Calculated properties

Compound & Symmetry & Method & n_r2SCAN & Birefringence calculated with r²SCAN \\
\hline
HgIn₂S₄ (mercury thioindate) & Fd-3m & r2SCAN, on the structure from r2SCAN+rVV10, of the electrons alone, at long wavelengths & 2.762 & 0.000 \\
TiCu₄S₄ & I-42m & r2SCAN, on the structure from HSE06, of the electrons alone, at long wavelengths & 2.948 & 0.009 \\
Cs₂ZrF₆ (caesium hexafluorozirconate) & P-3m1 & r2SCAN, on the structure from r2SCAN, of the electrons alone & 1.501 & 0.025 \\
MgNiO₆H₆ & P1 & r2SCAN, on the structure from r2SCAN+rVV10, of the electrons alone & 2.081 & 0.090 \\
Tl2Cu2TiS4 & P42/mcm & r2SCAN, on the structure from r2SCAN+rVV10, of the electrons alone, at long wavelengths & 2.843 & 0.073 \\
Cs2WO4 & C2/m & r2SCAN, on the structure from r2SCAN+rVV10, of the electrons alone & 1.656 & 0.024 \\
T2-Al₂MgC₂ & - & r2SCAN, on the structure from r2SCANh, of the electrons alone, at long wavelengths & 2.692 & 0.189 \\
AgNa₃S₂ & Ibam & r2SCAN, on the structure from r2SCANh, of the electrons alone, at long wavelengths & 1.951 & 0.024 \\
CaLiC₂N & Cm & r2SCAN, on the structure from r2SCAN, of the electrons alone & 2.091 & 0.482 \\
Y₃O₃ICl₂ & C2/m & r2SCAN, on the structure from r2SCAN+rVV10, of the electrons alone & 1.943 & 0.143 \\
chalcopyrite-type CuPN₂ & - & r2SCAN, on the structure from r2SCANh, of the electrons alone, at long wavelengths & 2.452 & 0.032 \\
Tl₂P₂S₆ & Immm & r2SCAN, on the structure from r2SCANh, of the electrons alone, at long wavelengths & 2.300 & 0.246 \\